Simulation summary

compound & space group & system & method & remark & result \\
\hline
Ca1 Cu2 Ge1 & #194 & neutral B at an interstitial site (B$_{i}$), 32-site supercell, all Δμ = 0 relative to the elemental phases & HSE06 & doubtful: it includes the strain energy of another functional's geometry & ΔE$_f$ 1.70 eV \\
Co1 Fe4 Ni1 Pt2(110) surface & #99 & thickness t = 7.5 Å & HSE06 & - & net spin moment 2.06 Bohr magnetons per atom \\